Calculated properties

Crystal; Case; Method; Remark; Result
unsupported 10-cation-layer slab model of the rutile (P42/mnm) TiO2 (001) surface; oxygen added in peroxide form, 3 O per side in a 84 Å² (2×2) cell; one-shot HSE06 on r²SCAN+rVV10 orbitals and geometries; "this method missed its lab check; the k-mesh can miss a band edge"; IP (bulk VBM, average of both sides) 7.74 eV
unsupported (0001) nanosheet of 7 cation layers taken from the wurtzite polymorph of ZnO (P6_3mc); 2×2 slab, 2 OH⁻ on the positive face and 2 H⁺ on the negative face, 1 Be on the Zn sublattice of the middle layers per 36 Å² cell; r²SCAN+rVV10; "not checked against measurements; sensitive to the arrangement of H; the k-mesh can miss a band edge"; "ionization potential E_vac − E_VBM at the positively polarized surface 4.27 eV; IE of the P⁻ face 4.49 eV; electron affinity (positive polarization face) 3.12 eV; Eea (negatively polarised face) 3.34 eV; calculated band-gap energy (counting any surface states) 1.14 eV"
slab model of the antipolar orthorhombic Pbca ZrO2 (001) surface (free-standing, 6 cation layers); indexing cell: 10.1 × 5.3 × 5.1 Å, surfaces: bare, defects per 53 Å² cell: 2 Gd_Zr and 1 V_O, dopant position: outermost cation layer; r²SCAN+rVV10; "not checked against measurements; includes a lasting rearrangement of the host; the k-mesh can miss a band edge; 4f levels left out"; "vacuum level on the side nearer the dopants minus the valence band edge energy 6.77 eV; VBM depth below the far-side vacuum level 6.85 eV; χ (dopant-side surface) 3.03 eV; electron affinity Eea of the film face away from the dopants 3.11 eV; calculated band-gap energy (counting any surface states) 3.74 eV"
polar o-phase (Pca21) HfO2 (010) film with 6 layers of metal ions and vacuum on both sides; polar axis c, 2×1 cell, bare, doped with 2 Y for Hf and 1 O vacancy per 53 Å² cell, dopants in the outermost cation layer at the face with the higher vacuum level before doping; one-shot HSE06 on r²SCAN+rVV10 orbitals and geometries; "not checked against measurements; the k-mesh can miss a band edge"; "ionization potential, face with the higher vacuum level before doping 7.12 eV; ionization potential, face with the lower vacuum level before doping 8.89 eV; EA at the face with the higher vacuum level prior to doping 2.38 eV; χ at the face whose vacuum level was lower before doping 4.15 eV; calculated band-gap energy (counting any surface states) 4.74 eV"